In experiments on PtAs2 (Pa-3), the Debye temperature is 325 K (approximate). r²SCAN gives PtAs2 in Pa-3 a Poisson's ratio (Hill average) of 0.231, a longitudinal speed of sound in a polycrystal of 5.178 km/s, a transverse speed of sound in a polycrystal of 3.062 km/s and an elastic Debye temperature of 384.8 K.
PBEsol gives thortveitite-type Mg2As2O7 (+3% equibiaxial strain in (010), other strain components zero) a computed band gap of 2.84 eV.